Rb$_{2}$GeF$_{2}$Cl$_{4}$ (I4/mmm) by r2SCAN (remark: without LO-TO splitting) → highest Γ-point phonon frequency 608 1/cm
ordered BeCd$_{0.5}$Zn$_{1.5}$Te$_{3}$ (P3m1), +3% [1-100]/[11-20] shear strain by PBEsol → strain energy 1.990 meV/atom, τ 0.789 GPa
VHf$_{2}$Si$_{2}$Ge (Cmmm), with the lattice vectors of Ti$_{2}$VSi$_{2}$Ge by HSE06 → electronic DOS in a window of about ±0.2 eV centered on the Fermi energy 0.378 states/eV per atom
Zn$_{2}$Pt$_{2}$Ba (I4/mmm) by r2SCAN → average volume per atom 20.9 Å^3/atom
ordered AlP$_{0.75}$As$_{0.25}$ (Amm2) by PET-OMat-S (machine-learned potential) → ΔE$_{f}$ -0.59 eV per atom
ordered AlSeCl$_{0.5}$Br$_{0.5}$ (Cm) by TASK (remark: doubtful) → effective mass of electrons 0.45 mₑ
Pb$_{2}$SrSiCl$_{2}$ (C2/m) by HSE06 → average volume per atom 33.2 Å^3/atom
Cu4Zn2Si2Se5S3 (P1), +6.75% shear strain between [001] and [100] by PBE0 → calculated energy band gap 2.74 eV
Cu$_{4}$TiAgPt$_{4}$ (Pmmm) by EAM (force field) (remark: doubtful: it relaxed to a cell whose proportions differ from the given one's by over 8%) → modulus of rigidity (Hill average) 49.25 GPa, VRH Young's modulus 134.3 GPa, maximum zone-centre phonon frequency ω$_{max}$ of the modelled cell 263.2 1/cm, ΔE$_{mix}$ vs. Pmmm Pt$_{4}$AgCu$_{5}$ and Pmmm Pt$_{4}$AgTi$_{5}$ 5.924 meV/atom, Hill-averaged Poisson ratio 0.363, longitudinal sound velocity v$_{l}$ (polycrystalline) 4.004 km s⁻¹
MgSb4O8 (P-1) by r²SCAN+D3(BJ)-ATM → calculated direct gap E$_{g}$,dir 2.284 eV
SrCuPtGe2 (I-4m2) by PBEsol → electronic DOS in a window of about ±0.2 eV centered on the Fermi energy 0.484 states/eV per atom, isotropically averaged Drude plasma energy 5.339 eV, in-plane Drude plasma frequency 5.164 eV, ω$_{p}$ ∥ c 5.674 eV, ρ$_{0λ}$ averaged over transport directions 12.16 10⁻¹⁶ Ω m², (ρλ)_ab 11.91 10⁻¹⁶ Ω m²
ordered LiGaSe$_{1.5}$Te$_{0.5}$ (C2) by HSE06 → lowest q = 0 optical phonon frequency ν$_{opt}$ (minus sign if imaginary) 67.86 1/cm